* Sc₂AlGaO₆ [Cm], under biaxial strain of +2.4% in the (010) plane: DFT-PBE longest Ga–X distance (X = first-shell neighbor) 1.974 Å, out-of-plane strain ε_⊥ for the (010) orientation -1.111 %
* Ga₃AlN₄ [Pm], under biaxial strain of +2% in the (001) plane: DFT-PBEsol longest Ga–X distance (X = first-shell neighbor) 1.990 Å, out-of-plane strain ε_⊥ for the (001) orientation -1.222 %
* Ga2Al5As7 [C2], -3% biaxial strain in the (100) plane: DFT-PBEsol longest Ga–X distance (X = first-shell neighbor) 2.449 Å, out-of-plane strain ε_⊥ for the (100) orientation 2.719 %
* Ga₃P₂As [Cc], under biaxial strain of -3% in the (001) plane: DFT-PBEsol longest Ga–X distance (X = first-shell neighbor) 2.422 Å, out-of-plane strain ε_⊥ for the (001) orientation 1.452 %
* GaAlO₃ [Cm], [001] axis strained uniaxially by -0.8%: DFT-PBEsol longest Ga–X distance (X = first-shell neighbor) 2.043 Å, ⟨ε_⊥⟩ 0.260 %
* InGaN2 [Cm], +1% uniaxial strain along [001]: DFT-PBEsol longest Ga–X distance (X = first-shell neighbor) 2.003 Å, ⟨ε_⊥⟩ -0.316 %
* Ga₂AlP₂Sb [Imm2], under biaxial strain of -0.75% in the (001) plane: DFT-PBEsol longest Ga–X distance (X = first-shell neighbor) 2.574 Å, out-of-plane strain ε_⊥ for the (001) orientation 0.702 %
* Ga2B2N3P [Pmm2]: PBE+D3(BJ) longest Ga–X distance (X = first-shell neighbor) 1.981 Å
* In₇GaTe₄Se₄ [Pm], [100] axis strained uniaxially by +2%: r²SCAN+D3(BJ) longest Ga–X distance (X = first-shell neighbor) 2.637 Å, ⟨ε_⊥⟩ -0.593 %
* Fe₂GaN [P2₁], under biaxial strain of +2% in the (010) plane: DFT-PBEsol longest Ga–X distance (X = first-shell neighbor) 2.191 Å, out-of-plane strain ε_⊥ for the (010) orientation -1.771 %
* Zr₃Ta₃Ga₄ [Amm2], under biaxial strain of +1.6% in the (001) plane: DFT-PBE longest Ga–X distance (X = first-shell neighbor) 2.905 Å, out-of-plane strain ε_⊥ for the (001) orientation -1.073 %
* In₂Ga₃As₅ [Imm2], under biaxial strain of -1.6% in the (001) plane: DFT-r2SCAN longest Ga–X distance (X = first-shell neighbor) 2.470 Å, out-of-plane strain ε_⊥ for the (001) orientation 1.470 %
* ScInGa2N4 [Pm], +1.5% uniaxial strain along [100]: DFT-PBE longest Ga–X distance (X = first-shell neighbor) 2.023 Å, ⟨ε_⊥⟩ -0.372 %
* ZnGaAlO₄ [Imma], under biaxial strain of -0.5% in the (001) plane: DFT-PBEsol longest Ga–X distance (X = first-shell neighbor) 2.006 Å, out-of-plane strain ε_⊥ for the (001) orientation 0.576 %
* In₂Ga₃P₂As₃ [Imm2], [001] axis strained uniaxially by -4.5%: DFT-PBEsol longest Ga–X distance (X = first-shell neighbor) 2.455 Å, ⟨ε_⊥⟩ 1.618 %
* Ga2AlSb3 [Imm2], at 6 GPa: DFT-PBE longest Ga–X distance (X = first-shell neighbor) 2.602 Å, volume change -9.642 %
* InGaAlSb3 [Imm2], +1% uniaxial strain along [001]: DFT-PBEsol longest Ga–X distance (X = first-shell neighbor) 2.676 Å, ⟨ε_⊥⟩ -0.330 %
* In₂GaAlN₄ [Pm], [001] axis strained uniaxially by -2%: DFT-PBEsol longest Ga–X distance (X = first-shell neighbor) 2.023 Å, ⟨ε_⊥⟩ 0.556 %